DFT results

LAK on r2SCAN geometries run on amorphous InGaZnO₄, Ga atom (bonded to 4 O; 2.47 Å from the defect) at interstitial H (charge -1; as a hydroxyl; nearest metals Ga at 2.5 Å, Ga at 2.5 Å, Zn at 2.6 Å, Zn at 3.0 Å and In at 3.3 Å) (remark: such values missed their lab check; a learned potential made the glass; it may ionize in a larger cell; metals trap two of the electrons, and in HSE06 such forms are almost never as stable as charge +1; includes a lasting rearrangement of the glass; the sign means little, as η is near 1) finished: quadrupole coupling C_Q of ⁷¹Ga = -26.4 MHz
r2SCAN meta-GGA run on amorphous In-Ga oxide (In:Ga = 1:5), Ga atom (bonded to 4 O; 2.92 Å from the defect) at an O vacancy holding one H (charge +1; as H on metal; the missing O was bonded to 3 Ga; nearest metals Ga at 2.0 Å, Ga at 2.2 Å, Ga at 2.7 Å, Ga at 3.0 Å and Ga at 3.3 Å) (remark: such values missed their lab check; a learned potential made the glass; includes a lasting rearrangement of the glass) finished: quadrupole coupling C_Q of ⁷¹Ga = 15.0 MHz, field-gradient asymmetry η = 0.72
LAK on r2SCAN geometries run on a-In–Ga–Zn–O with cation ratio In:Ga:Zn = 1:3:2, Ga atom (with a share of the trapped electrons; neighbours O at 1.92, 1.93 and 1.99 Å; nearest metal Zn at 2.52 Å; 1.44 Å from the defect) at an O vacancy (charge 0; the missing O was bonded to 1 In, 1 Ga and 1 Zn; nearest metals Ga at 1.4 Å, Zn at 1.6 Å, In at 2.4 Å, Ga at 3.1 Å and In at 3.4 Å) (remark: such values missed their lab check; a learned potential made the glass; the sign means little, as η is near 1) finished: quadrupole coupling C_Q of ⁷¹Ga = -17.1 MHz, field-gradient asymmetry η = 0.83
r2SCAN meta-GGA run on a-In–Ga–Zn–O with cation ratio In:Ga:Zn = 2:2:1, Ga atom (bonded to 5 O; 3.92 Å from the defect) at interstitial H (charge -1; as H on metal; nearest metals In at 1.9 Å, In at 2.0 Å, In at 2.8 Å, In at 3.1 Å and In at 3.4 Å) (remark: such values missed their lab check; a learned potential made the glass; usually not the lowest form at this charge) finished: quadrupole coupling C_Q of ⁷¹Ga = 14.4 MHz, field-gradient asymmetry η = 0.49
r2SCAN meta-GGA run on amorphous Ga₂O₃, Ga atom (bonded to 4 O; 2.48 Å from the defect) at interstitial H (charge -1; as a hydroxyl; nearest metals Ga at 2.5 Å, Ga at 2.5 Å, Ga at 2.8 Å, Ga at 3.0 Å and Ga at 3.0 Å) (remark: such values missed their lab check; a learned potential made the glass; metals trap two of the electrons, and in HSE06 such forms are almost never as stable as charge +1; includes a lasting rearrangement of the glass) finished: quadrupole coupling C_Q of ⁷¹Ga = -11.8 MHz, field-gradient asymmetry η = 0.26
r2SCAN meta-GGA run on a-In–Ga–Zn–O with cation ratio In:Ga:Zn = 1:2:1, Ga atom (bonded to 4 O at 1.85 to 1.89 Å), undefected host, quenched structure no. 2 (remark: such values missed their lab check; a learned potential made the glass) finished: quadrupole coupling C_Q of ⁷¹Ga = 14.2 MHz, field-gradient asymmetry η = 0.26
LAK on r2SCAN geometries run on amorphous Ga-Zn oxide (Ga:Zn = 2:1), Ga atom (bonded to 5 O; 2.89 Å from the defect) at interstitial H (charge -1; as H on metal; nearest metals Ga at 1.6 Å, Ga at 2.1 Å, Ga at 2.9 Å, Zn at 3.1 Å and Zn at 3.2 Å) (remark: such values missed their lab check; a learned potential made the glass; usually not the lowest form at this charge; includes a lasting rearrangement of the glass) finished: quadrupole coupling C_Q of ⁷¹Ga = -23.9 MHz
r2SCAN meta-GGA run on a-In–Ga–Zn–O with cation ratio In:Ga:Zn = 4:1:1, Ga atom (bonded to 4 O; 3.66 Å from the defect) at an O vacancy holding two H (charge +2; as one H on metal and a hydroxyl; the missing O was bonded to 2 In, 1 Ga and 1 Zn; nearest metals In at 1.6 Å, Ga at 2.4 Å, In at 2.5 Å, Zn at 2.8 Å and In at 3.7 Å) (remark: such values missed their lab check; a learned potential made the glass; the sign means little, as η is near 1) finished: quadrupole coupling C_Q of ⁷¹Ga = 10.7 MHz, field-gradient asymmetry η = 0.90
LAK on r2SCAN geometries run on a-In-Ga-O (cation ratio In:Ga = 2:1), Ga atom (neighbours O at 1.83, 1.87 and 1.88 Å; H at 1.54 Å; nearest metal In at 3.22 Å; 1.54 Å from the defect) at interstitial H (charge -1; as H on metal; nearest metals Ga at 1.5 Å, Ga at 2.6 Å, Ga at 2.9 Å, In at 2.9 Å and In at 3.3 Å) (remark: such values missed their lab check; a learned potential made the glass; usually not the lowest form at this charge; includes a lasting rearrangement of the glass; the sign means little, as η is near 1) finished: quadrupole coupling C_Q of ⁷¹Ga = -22.5 MHz, field-gradient asymmetry η = 0.89
r2SCAN meta-GGA run on a-In–Ga–Zn–O with cation ratio In:Ga:Zn = 3:1:1, Ga atom (bonded to 4 O; to 5 O without the defect; 3.67 Å from the defect) at interstitial H (charge +1; as a hydroxyl; nearest metals In at 2.5 Å, In at 2.8 Å, In at 2.9 Å, In at 3.1 Å and In at 3.1 Å) (remark: such values missed their lab check; a learned potential made the glass) finished: quadrupole coupling C_Q of ⁷¹Ga = 15.7 MHz, field-gradient asymmetry η = 0.23
LAK on r2SCAN geometries run on a-Ga-Zn-O (cation ratio Ga:Zn = 5:1), Ga atom (bonded to 5 O; 2.44 Å from the defect) at interstitial H (charge -1; as H on metal; nearest metals Ga at 1.6 Å, Ga at 2.4 Å, Ga at 2.9 Å, Ga at 3.0 Å and Zn at 3.1 Å) (remark: such values missed their lab check; a learned potential made the glass; usually not the lowest form at this charge) finished: quadrupole coupling C_Q of ⁷¹Ga = 18.3 MHz
r2SCAN meta-GGA run on a-In–Ga–Zn–O with cation ratio In:Ga:Zn = 4:2:3, Ga atom (bonded to 5 O at 1.83 to 2.17 Å), undefected host, quenched structure no. 2 (remark: such values missed their lab check; a learned potential made the glass) finished: quadrupole coupling C_Q of ⁷¹Ga = 14.5 MHz, field-gradient asymmetry η = 0.65